4H-SiC, silicon-vacancy pair (SiC–VC), 4H polytype, charge +1, spin 1/2, on the quasi-cubic site of C and the quasi-cubic site of C, about C1 symmetry, nucleus: C with 4 Si at 1.86 to 1.90 Å, 3.78 Å from the atom with the most spin by HSE06 → smallest-magnitude principal value of the ¹³C hyperfine tensor 15.2 MHz, principal ¹³C hyperfine coupling constant of intermediate magnitude 15.3 MHz, largest-magnitude principal value of the ¹³C hyperfine tensor 30.6 MHz, core-polarization contribution to the ¹³C isotropic hyperfine coupling constant -5.49 MHz